(101) surface of α-cristobalite SiO2 with 4.9 Q³ silanols/nm², band of the skeletal bend at CH bonded to two C and Ru (mixed with the antisymmetric Ru-C stretch of CH bonded to two C and Ru; the lower in wavenumber of 2 such; 2 modes per cell) at the reacting site before the step O-Ru(C5H5)* + H2O → O-Ru(OH)* + CpH (earlier: RuCp2 binds at O-H and loses Cp as CpH), slab model with a cell area of 1.6 nm²
functional: r2SCAN+rVV10
remark: not checked against measurements
infrared intensity (per cell, field normal to the surface): 1.5 km/mol